When ordered K0.5Li0.5TaO3 [R32, No. 155] (at 1.5 GPa) is calculated with GGA-PBEsol, the mean atomic volume is 11.8 Å3/atom.
We ran PBE+D3(BJ) on ordered Hf0.5Zr0.5SnS4 [P3m1, No. 156] (+1.6% biaxial strain in the (0001) plane, other dimensions held) and found that its avg. NN distance rNN is 2.579 Å, its shortest Hf nearest-neighbour distance is 2.559 Å and its d_max from Hf to its first coordination shell is 2.559 Å.
We ran MS2 on M'-TaYO4 and found that its hole eff. mass (directional harmonic avg.) is 2.091 m₀.
When GeSb2Te4 [R-3m, No. 166] (-1.2% biaxial strain in the (0001) plane) is calculated with r²SCAN, the computed bandgap is 0.00 eV.